DFT results

monoclinic Co$_{2}$Ca$_{5}$N$_{6}$ [C2/c] was studied in r2SCAN, where its net magnetic moment equals 0.00 μB per atom. trigonal Ni$_{2}$Co [P-3m1] was studied in r2SCAN, where its net magnetic moment equals 1.10 μB per atom.